Compound, Functional, Base-10 logarithm of the contact resistivity in Ω·cm²
"P substituting for Ge in plane 2 (site 2, 4 Ge neighbors) at the a-Ti0.50Ge0.50/Ge interface, sample 1", a tunnelling model on HSE06+SOC, -9.36